RhKCs₂F₆ in Fm3̄m, No. 225 by DFT-HSE06 -> calculated maximum bandgap in the neighbourhood of the Fermi energy 4.643 eV, calculated gap between the highest occupied and lowest unoccupied levels 4.643 eV
(100)-oriented Zn₃Hg₂S₅ surface in Imm2, No. 44, slab thickness = 7.8 Å by DFT-r2SCAN -> electron affinity 4.26 eV
VScO₄ in C2/c, No. 15, substitutional In on the vanadium site, sublattice concentration 1/4 by DFT (LDA) -> M_tot per cell 2 μB, max. atomic spin moment ms 0.642 μB
(101)-oriented BiSn₂Ga₂ surface in I4/mmm, No. 139, slab thickness = 3.8 Å by r²SCAN+rVV10 -> near-Fermi-level density of states (DOS, window half-width ≈ 0.2 eV) 0.570 states/eV per atom